tetragonal intermetallic Sr<sub>2</sub>Bi (I4/mmm), conduction electrons by HSE06 with spin–orbit coupling => S at carrier concentration 1e+18 cm⁻³ and T = 600 K -15 μV K⁻¹, S at carrier concentration 1e+19 cm⁻³ and T = 600 K -17 μV K⁻¹, S at carrier concentration 1e+20 cm⁻³ and T = 600 K -33 μV K⁻¹, S at carrier concentration 1e+21 cm⁻³ and T = 600 K -49 μV K⁻¹
BaMgAsF (P4/nmm), electrons by r2SCAN with spin–orbit coupling => S at carrier concentration 1e+18 cm⁻³ and T = 600 K -496 μV K⁻¹, S at carrier concentration 1e+19 cm⁻³ and T = 600 K -301 μV K⁻¹, S at carrier concentration 1e+20 cm⁻³ and T = 600 K -131 μV K⁻¹
tetragonal BaZrN<sub>2</sub> (barium zirconium nitride) (P4/nmm), hole transport by r2SCAN with spin–orbit coupling => S at carrier concentration 1e+18 cm⁻³ and T = 600 K 661 μV K⁻¹, S at carrier concentration 1e+19 cm⁻³ and T = 600 K 464 μV K⁻¹, S at carrier concentration 1e+20 cm⁻³ and T = 600 K 282 μV K⁻¹, S at carrier concentration 1e+21 cm⁻³ and T = 600 K 146 μV K⁻¹
hexagonal AgCuAl<sub>2</sub>O<sub>4</sub> (silver copper aluminum oxide) (P-6m2), conduction electrons by r2SCAN with spin–orbit coupling (remark: The undoped crystal's own electrons and holes change the coefficient by 10 μV/K or more up to 10¹⁸ per cm³ at 900 K, and the second set's often at heavier doping and lower temperature too. Those values hang on the gap, and on giving electrons and holes the same relaxation time. r2SCAN usually makes a gap too narrow. HSE06 gives these bands a gap of 2.34 eV) => S at carrier concentration 1e+18 cm⁻³ and T = 600 K -580 μV K⁻¹, S at carrier concentration 1e+19 cm⁻³ and T = 600 K -382 μV K⁻¹, S at carrier concentration 1e+20 cm⁻³ and T = 600 K -194 μV K⁻¹, S at carrier concentration 1e+21 cm⁻³ and T = 600 K -46 μV K⁻¹
hashemite (barium chromate(VI)), conduction electrons by HSE06 with spin–orbit coupling (remark: The electrons are so heavy that they may hop rather than move in bands, which the calculation assumes) => S at carrier concentration 1e+18 cm⁻³ and T = 600 K -853 μV K⁻¹, S at carrier concentration 1e+19 cm⁻³ and T = 600 K -655 μV K⁻¹, S at carrier concentration 1e+20 cm⁻³ and T = 600 K -456 μV K⁻¹, S at carrier concentration 1e+21 cm⁻³ and T = 600 K -258 μV K⁻¹
monoclinic Sr<sub>2</sub>Sc<sub>2</sub>O<sub>5</sub> (strontium scandium oxide) (C2/m), hole transport by r2SCAN with spin–orbit coupling => S at carrier concentration 1e+18 cm⁻³ and T = 600 K 744 μV K⁻¹, S at carrier concentration 1e+19 cm⁻³ and T = 600 K 546 μV K⁻¹, S at carrier concentration 1e+20 cm⁻³ and T = 600 K 350 μV K⁻¹, S at carrier concentration 1e+21 cm⁻³ and T = 600 K 168 μV K⁻¹
triclinic Cd(H<sub>2</sub>PO<sub>3</sub>)<sub>2</sub>·H<sub>2</sub>O (P-1), hole transport by r2SCAN with spin–orbit coupling => S at carrier concentration 1e+18 cm⁻³ and T = 600 K 785 μV K⁻¹, S at carrier concentration 1e+19 cm⁻³ and T = 600 K 586 μV K⁻¹, S at carrier concentration 1e+20 cm⁻³ and T = 600 K 389 μV K⁻¹, S at carrier concentration 1e+21 cm⁻³ and T = 600 K 196 μV K⁻¹
Ba2NdNbO6 (Fm-3m), electrons by r2SCAN with spin–orbit coupling => S at carrier concentration 1e+18 cm⁻³ and T = 600 K -730 μV K⁻¹, S at carrier concentration 1e+19 cm⁻³ and T = 600 K -532 μV K⁻¹, S at carrier concentration 1e+20 cm⁻³ and T = 600 K -334 μV K⁻¹, S at carrier concentration 1e+21 cm⁻³ and T = 600 K -139 μV K⁻¹
15R-carborundum, hole transport by HSE06 with spin–orbit coupling => S at carrier concentration 1e+21 cm⁻³ and T = 600 K 113 μV K⁻¹
monoclinic LaSiP<sub>3</sub> (P2<sub>1</sub>/c), hole transport by HSE06 with spin–orbit coupling => S at carrier concentration 1e+18 cm⁻³ and T = 600 K 702 μV K⁻¹, S at carrier concentration 1e+19 cm⁻³ and T = 600 K 504 μV K⁻¹, S at carrier concentration 1e+20 cm⁻³ and T = 600 K 306 μV K⁻¹, S at carrier concentration 1e+21 cm⁻³ and T = 600 K 110 μV K⁻¹
argutite (germanium(IV) oxide), conduction electrons by HSE06 with spin–orbit coupling => S at carrier concentration 1e+18 cm⁻³ and T = 600 K -418 μV K⁻¹, S at carrier concentration 1e+19 cm⁻³ and T = 600 K -227 μV K⁻¹, S at carrier concentration 1e+20 cm⁻³ and T = 600 K -77 μV K⁻¹
tetragonal intermetallic IrGa<sub>3</sub> (P4<sub>2</sub>/mnm), hole transport by r2SCAN with spin–orbit coupling (remark: The undoped crystal's own electrons and holes change the coefficient by 10 μV/K or more up to 10²⁰ per cm³ at 300 K, up to 10²⁰ at 600 K and up to 10²¹ at 900 K, and the second set's often at heavier doping and lower temperature too. Those values, of which some even have their sign reversed, hang on the gap, and on giving electrons and holes the same relaxation time. HSE06 gives these bands no gap) => S at carrier concentration 1e+18 cm⁻³ and T = 600 K 11 μV K⁻¹, S at carrier concentration 1e+19 cm⁻³ and T = 600 K 26 μV K⁻¹, S at carrier concentration 1e+20 cm⁻³ and T = 600 K 136 μV K⁻¹, S at carrier concentration 1e+21 cm⁻³ and T = 600 K 130 μV K⁻¹
wurtzite GaP (P63mc), electrons by HSE06 with spin–orbit coupling => S at carrier concentration 1e+18 cm⁻³ and T = 600 K -699 μV K⁻¹, S at carrier concentration 1e+19 cm⁻³ and T = 600 K -501 μV K⁻¹, S at carrier concentration 1e+20 cm⁻³ and T = 600 K -305 μV K⁻¹, S at carrier concentration 1e+21 cm⁻³ and T = 600 K -122 μV K⁻¹
rhombohedral BaBi<sub>2</sub>O<sub>4</sub> (barium bismuth oxide) (R-3m), hole transport by HSE06 with spin–orbit coupling => S at carrier concentration 1e+18 cm⁻³ and T = 600 K 675 μV K⁻¹, S at carrier concentration 1e+19 cm⁻³ and T = 600 K 476 μV K⁻¹, S at carrier concentration 1e+20 cm⁻³ and T = 600 K 280 μV K⁻¹, S at carrier concentration 1e+21 cm⁻³ and T = 600 K 109 μV K⁻¹
tetragonal YOF (P4/nmm), electrons by r2SCAN with spin–orbit coupling => S at carrier concentration 1e+18 cm⁻³ and T = 600 K -728 μV K⁻¹, S at carrier concentration 1e+19 cm⁻³ and T = 600 K -531 μV K⁻¹, S at carrier concentration 1e+20 cm⁻³ and T = 600 K -340 μV K⁻¹, S at carrier concentration 1e+21 cm⁻³ and T = 600 K -180 μV K⁻¹
AgCuCdGeSe4 (I-4), electrons by r2SCAN with spin–orbit coupling (remark: The undoped crystal's own electrons and holes change the coefficient by 10 μV/K or more up to 10¹⁸ per cm³ at 600 K and up to 10¹⁹ at 900 K, and the second set's often at heavier doping and lower temperature too. Those values hang on the gap, and on giving electrons and holes the same relaxation time. r2SCAN usually makes a gap too narrow. HSE06 gives these bands a gap of 0.76 eV) => S at carrier concentration 1e+18 cm⁻³ and T = 600 K -115 μV K⁻¹, S at carrier concentration 1e+19 cm⁻³ and T = 600 K -99 μV K⁻¹
Mg2ZnCrN4 (I-42m), holes by HSE06 with spin–orbit coupling => S at carrier concentration 1e+18 cm⁻³ and T = 600 K 788 μV K⁻¹, S at carrier concentration 1e+19 cm⁻³ and T = 600 K 589 μV K⁻¹, S at carrier concentration 1e+20 cm⁻³ and T = 600 K 392 μV K⁻¹, S at carrier concentration 1e+21 cm⁻³ and T = 600 K 198 μV K⁻¹
GeIr2Se5 (P2/m), electrons by HSE06 with spin–orbit coupling => S at carrier concentration 1e+18 cm⁻³ and T = 600 K -611 μV K⁻¹, S at carrier concentration 1e+19 cm⁻³ and T = 600 K -413 μV K⁻¹, S at carrier concentration 1e+20 cm⁻³ and T = 600 K -218 μV K⁻¹, S at carrier concentration 1e+21 cm⁻³ and T = 600 K -70 μV K⁻¹
NaSrAs (P-62m), electrons by HSE06 with spin–orbit coupling => S at carrier concentration 1e+18 cm⁻³ and T = 600 K -338 μV K⁻¹, S at carrier concentration 1e+19 cm⁻³ and T = 600 K -159 μV K⁻¹, S at carrier concentration 1e+20 cm⁻³ and T = 600 K -66 μV K⁻¹
arsenopyrite-type RuSbS, hole transport by r2SCAN with spin–orbit coupling (remark: The undoped crystal's own electrons and holes change the coefficient by 10 μV/K or more up to 10¹⁹ per cm³ at 900 K, and the second set's often at heavier doping and lower temperature too. Those values hang on the gap, and on giving electrons and holes the same relaxation time. r2SCAN usually makes a gap too narrow. HSE06 gives these bands a gap of 1.49 eV) => S at carrier concentration 1e+18 cm⁻³ and T = 600 K 757 μV K⁻¹, S at carrier concentration 1e+19 cm⁻³ and T = 600 K 559 μV K⁻¹, S at carrier concentration 1e+20 cm⁻³ and T = 600 K 363 μV K⁻¹, S at carrier concentration 1e+21 cm⁻³ and T = 600 K 177 μV K⁻¹
tetragonal diindium trisulfide (I4<sub>1</sub>md), conduction electrons by HSE06 with spin–orbit coupling => S at carrier concentration 1e+18 cm⁻³ and T = 600 K -431 μV K⁻¹, S at carrier concentration 1e+19 cm⁻³ and T = 600 K -239 μV K⁻¹, S at carrier concentration 1e+20 cm⁻³ and T = 600 K -86 μV K⁻¹
monoclinic Sr<sub>6</sub>Se<sub>5</sub>S (C2/m), hole transport by r2SCAN with spin–orbit coupling => S at carrier concentration 1e+18 cm⁻³ and T = 600 K 608 μV K⁻¹, S at carrier concentration 1e+19 cm⁻³ and T = 600 K 410 μV K⁻¹, S at carrier concentration 1e+20 cm⁻³ and T = 600 K 221 μV K⁻¹, S at carrier concentration 1e+21 cm⁻³ and T = 600 K 84 μV K⁻¹
Sr8Sb4OF2 (I4/mmm), holes by r2SCAN with spin–orbit coupling => S at carrier concentration 1e+18 cm⁻³ and T = 600 K 515 μV K⁻¹, S at carrier concentration 1e+19 cm⁻³ and T = 600 K 319 μV K⁻¹, S at carrier concentration 1e+20 cm⁻³ and T = 600 K 146 μV K⁻¹, S at carrier concentration 1e+21 cm⁻³ and T = 600 K 65 μV K⁻¹
monazite-type strontium selenate, hole transport by HSE06 with spin–orbit coupling (remark: The holes are so heavy that they may hop rather than move in bands, which the calculation assumes) => S at carrier concentration 1e+18 cm⁻³ and T = 600 K 823 μV K⁻¹, S at carrier concentration 1e+19 cm⁻³ and T = 600 K 624 μV K⁻¹, S at carrier concentration 1e+20 cm⁻³ and T = 600 K 426 μV K⁻¹, S at carrier concentration 1e+21 cm⁻³ and T = 600 K 228 μV K⁻¹